## Na2Li2SeS3 [P3m1]
PBE+D3(BJ) results
remark: doubtful: it includes the strain energy of another functional's geometry
formation energy: -0.95 eV/atom